DFT results

compound	symmetry	functional	bulk modulus [GPa]
IrPtSi	P4/nmm	r2SCAN	252
Mo$_{8}$O$_{15}$N	P1, no. 1	r2SCAN	277